Within LDA, Ag4Cl2IBr [Ama2] is found to have an electron effective mass of 0.22 electron masses.
Ga2Al4P5As [P3m1] was studied in GFN1-xTB (tight binding), where its elastic constant C44 equals 29.96 GPa, its Poisson's ratio (Hill average) equals 0.260, its Vickers hardness (empirical estimate) equals 5.092 GPa, its longitudinal speed of sound in a polycrystal equals 5.860 km/s, its transverse speed of sound in a polycrystal equals 3.339 km/s and its elastic Debye temperature equals 395.3 K.
Within r²SCANh, wurtzstannite Cu2ZnSiSe4 is found to have a calculated smallest direct gap of 1.607 eV. Experiment gives it a smallest direct gap of 2.35 eV (wurtz-stannite, 300 K).
Within r²SCAN, Sr2CuWO6 [I4/m] (+1.5% biaxial strain in the (100) plane, other dimensions held) is found to have a density of states within about 0.2 eV of the Fermi level of 0.293 states/eV per atom, an energy relative to the unstrained cell of 4.768 meV/atom and a mean in-plane stress, positive in tension of 4.320 GPa.
Sr3GeO [Pnma] (-2.4% uniaxial strain along [010]) was studied in PBEsol0 (remark: doubtful: the k-mesh, or the interpolation on it, may be too coarse), where its calculated smallest direct gap equals 1.309 eV.
Ba2IrNiCd4 intermetallic [Amm2] was studied in PBEsol+DMFT, where its calculated band gap equals 0.0 eV.
Na2SeO4 [Cmcm] (+1.5% uniaxial strain along [010], other dimensions held) was studied in LDA, where its hole mass (harmonic mean over directions) equals 3.040 m_e.
Within PBEsol, Ga2Al4As3Sb3 [P3m1] is found to have an elastic constant C44 of 28.42 GPa, a Poisson's ratio (Hill average) of 0.272, a Vickers hardness (empirical estimate) of 4.775 GPa, a longitudinal speed of sound in a polycrystal of 4.763 km/s, a transverse speed of sound in a polycrystal of 2.665 km/s and an elastic Debye temperature of 298.0 K.
Within PET-MAD-S 1.6 (machine-learned potential), the hafnium scandium nitride Hf2ScN [P63/mmc] ((10-10)-plane biaxial strain: -1.5%) is found to have a volume of 17 Å³ per atom.
Sm2ZnSi [P4/mmm] was studied in HSE06, where its spin polarisation near the Fermi level equals 50.04 % and its largest spin moment on one atom equals 5.859 μB.
SrAg2 intermetallic [P6/mmm] was studied in HSE03, where its density of states within about 0.2 eV of the Fermi level equals 0.342 states/eV per atom and its mean Fermi velocity equals 8.416 10⁵ m/s.
CaBiSe2Br [C2/m] was studied in GLLB-SC, where its hole mass (harmonic mean over directions) equals 1.976 m_e.
Within LDA, the scandium lead oxide Sc3PbO [Pm-3m] is found to have a volume of 17 Å³ per atom.
Lu6CN2 [C2/m] was studied in LAK, where its calculated band gap equals 0.0 eV.
Within MACE-MPA-0 (machine-learned potential), MgZrCoRh intermetallic [P-42m] is found to have a volume of 16 Å³ per atom.
Within PBEsol, RbCdCl2Br [P4/mmm] is found to have an electron effective mass of 0.21 electron masses.
Within LDA, CrNiSi [Pnma] (spins up-up-down-down) is found to have a largest spin moment on one atom of 0.852 μB.
Within r²SCAN, Na2BaSrB2O6 [Cm] ((100)-plane biaxial strain: +2%) is found to have an energy relative to the unstrained cell of 4.133 meV/atom and a mean in-plane stress, positive in tension of 2.681 GPa.
Within vdW-DF3-opt2, AlNbCN [P-6m2] is found to have a formation energy of -0.7 eV per atom.
Within BLYP, Fe2Co3 [P3m1] is found to have a density of states within about 0.2 eV of the Fermi level of 1.339 states/eV per atom, a spin polarisation near the Fermi level of -19.39 % and a largest spin moment on one atom of 2.206 μB.
NbMoCo6 intermetallic [P-6m2] was studied in PBEsol, where its formation energy equals -0.2 eV per atom.
Within HSE06, MgPb3TeS2Se [P1] (at 1 GPa) is found to have a calculated smallest direct gap of 1.591 eV and a hole mass (harmonic mean over directions) of 0.259 m_e.
Within r²SCAN, the calcium nickel silicide CaNiSi2 [Cmcm] is found to have a volume of 17 Å³ per atom.
Ge4Si7C [Pm] was studied in SG4, where its density of states within about 0.4 eV of the Fermi level equals 0.088 states/eV per atom.
CuAgSbO3 [Pc] (under an applied pressure of 10 GPa) was studied in r²SCAN (remark: doubtful), where its hole mass (harmonic mean over directions) equals 2.491 m_e.
Within DD-r²SCANH, NbSeSH [R3m] (-3% uniaxial strain along [11-20]) is found to have a calculated smallest direct gap of 2.983 eV.
Ta2PdNi3Al2 intermetallic [P3m1] was studied in EAM (force field), where its elastic constant C44 equals 26.28 GPa, its Poisson's ratio (Hill average) equals 0.409, its longitudinal speed of sound in a polycrystal equals 3.905 km/s, its transverse speed of sound in a polycrystal equals 1.533 km/s and its elastic Debye temperature equals 208.9 K.
Within r²SCAN+rVV10, the cadmium manganese silicide CdMnSi [P4/nmm] is found to have a magnetic moment of 0.0 μB per atom.
Within MACE-MPA-0 (machine-learned potential), CdZrO3 [Pnma] is found to have a bulk modulus of 162 GPa.
AuPTe [Cm] was studied in WC, where its mean Fermi velocity equals 6.852 10⁵ m/s.
Within LDA, Rb2ZnCl2Br2 [I4/mmm] is found to have an elastic Debye temperature of 156.6 K.
BaSrAgBi intermetallic [F-43m] ((111)-plane biaxial strain: -2%) was studied in r²SCAN, where its energy relative to the unstrained cell equals 5.298 meV/atom and its mean in-plane stress, positive in tension equals -1.160 GPa.